compound & space group & case & method & remark & result \\
\hline
ScPd$_7$P$_2$ & I4/mmm, tetragonal & neutral phosphorus on the palladium site (PPd) (11-fold site), 30-atom cell, chemical potentials of the pure elements & GGA-PBEsol & - & E$_{form}$ 1.64 eV \\
MgCd$_3$TeSe$_3$ & R3m, rhombohedral & - & HSE & - & D$_{calc}$ 5.048 g/cc; mean NN distance 2.643 Å; a 8.768 Å; c lattice constant 10.76 Å; Te–neighbour distance averaged over the 4 closest atoms 2.784 Å; Se–neighbour distance averaged over the 4 closest atoms 2.656 Å \\
Fe2CoGe & F-43m & Sc substituting for Co, 1 in 8 & GGA-PBEsol & - & substitutional energy 0.47 eV \\
CoZnSn & - & (100)-oriented slab, thickness t ≈ 10 Å (ordered-cell indices), Fe substitution at the outermost Co sites & DFT-LDA & - & work function φ 4.43 eV \\
BaSiTe3 & P-1 & (010) surface, 7.7 Å film & DFT-LDA & - & ionisation energy 5.26 eV \\
Ti$_5$Mo & P$\bar{1}$, triclinic & - & HSEsol & - & calculated VBM–CBM gap 0.00 eV \\
Sr$_4$SnP & P4/mmm, tetragonal & (101) surface, 17.4 Å slab & r2SCAN+D3(BJ)-ATM+SOC & - & density of states N(E) averaged over approximately E$_F$ ± 0.2 eV 0.466 states/eV per atom \\
Cs$_6$TeSO$_8$F$_2$ & F$\bar{4}$3m, cubic & - & r2SCAN+rVV10 & doubtful: it includes the strain energy of another functional's geometry & ΔE$_{mix}$ vs. P$\bar{4}$3m Cs$_3$TeO$_4$F and P$\bar{4}$3m Cs$_3$SO$_4$F 8.149 meV atom⁻¹ \\
MoI$_3$ & Pmmn, orthorhombic & neutral molybdenum on the iodine site (MoI) (site 2 of 4), 32-atom cell, Mo-rich growth conditions & rVV10 & doubtful & E$_{form}$ 3.11 eV \\
Y$_6$Si$_2$SbTe$_3$ & P$\bar{1}$, triclinic & germanium dopant on a silicon site (GeSi), 1 out of 6 & r²SCAN & - & density of states N(E) averaged over approximately E$_F$ ± 0.4 eV 0.230 states/eV per atom \\
Ag$_3$Al$_5$ & P2/m, monoclinic & neutral aluminum vacancy (VAl) (next to 3 Ag and 9 Al), 32-atom cell, Ag-rich growth conditions & HSE & doubtful: it includes the strain energy of another functional's geometry & E$_{form}$ 0.77 eV \\
La12InSn3 & P4/mmm & neutral O interstitial, 32-atom cell & GGA-PBEsol & - & density of states N(E) averaged over approximately E$_F$ ± 0.4 eV 1.141 states/eV per atom \\